LAK ΔSCF on r²SCAN geometries run on amorphous In-Zn oxide (In:Zn = 5:1), O atom (neighbours In at 2.12 Å (which has 5 O), In at 2.12 Å (6 O), In at 2.18 Å (6 O), Zn at 2.32 Å (5 O)), defect-free, quenched sample 7 (remark: not checked against measurements; a learned potential made the glass) finished: ΔBE(O 1s) relative to the O mean in the defect-free film = -0.28 eV